First-principles data

Crystal & Case & Theory & Remark & ΔE_onset (O K-edge XAS, relative to the same atom without the defect) [eV] & Shift in the center of gravity of the O K-edge absorption relative to the same atom without the defect [eV] \\
\hline
amorphous oxide of In and Ga in the atomic ratio 2:1 & O atom (neighbours Ga at 2.03 Å (which has 5 O), In at 2.08 Å (4 O), In at 2.14 Å (6 O); 2.39 Å from the defect) at an O vacancy (charge +2; the missing O was bonded to 4 In; nearest metals In at 2.2 Å, In at 2.4 Å, In at 2.6 Å, In at 2.7 Å and In at 3.5 Å) & r2SCAN with half a core hole & such values missed their lab check; a learned potential made the glass & -0.48 & -0.50 \\